Crystal, System, Method, Work function φ [eV]
Ti2SnN (titanium tin nitride), "(11-20) film, about 8 Å thick (on the ordered crystal's own axes), with Pb for the outermost Sn", vdW-DF-cx, 3.28